{"formula": "Ni2RhP", "sg": "I-4, tetragonal", "xc": "DFT-r2SCAN", "energy of formation [eV per atom]": -0.42}
{"formula": "Ta2V3Si", "sg": "P6_3/mmc, hexagonal", "xc": "DFT-r2SCAN", "bulk modulus [GPa]": 206}
{"formula": "FeCo8", "sg": "I4/mmm, tetragonal", "xc": "DFT-r2SCAN", "mass that the first step takes up as S [%]": 40.5}
{"formula": "Zn2Mo3O8", "sg": "P63mc", "xc": "G0W0 from r²SCAN", "theoretical excess of the least direct gap over the band gap by G0W0, before the exciton [eV]": 0.03}
{"formula": "NaZnAs", "sg": "P4/nmm, tetragonal", "xc": "DFT-r2SCAN", "net moment [μB per atom]": 0.00}
{"formula": "Fe3Al3Sn2", "sg": "P-1, triclinic", "xc": "PBEsol+DMFT at 600 K with a fixed double counting, paramagnetic", "paramagnet's gap by DMFT [eV]": 0.0, "mass enhancement by DMFT": 2.06, "electronic heat capacity coefficient γ by DMFT, per formula unit [mJ/(mol K²)]": 37.2, "largest instantaneous local moment along one axis by DMFT [μB]": 1.86, "paramagnet's largest lasting local moment along one axis by DMFT [μB]": 0.80}
{"formula": "CuGaGeS4", "sg": "I-4, tetragonal", "experiment": "CuGaGeS4 (tetragonal): density = 3.83 g/cm³ (directly measured density)", "xc": "DFT-r2SCAN", "density [g/cm³]": 3.93, "energy above competing phases [meV/atom]": 2, "cohesive energy [eV/atom]": 3.78}
{"formula": "AlSiS", "sg": "Cmcm, orthorhombic", "xc": "DFT-r2SCAN", "bulk modulus [GPa]": 20}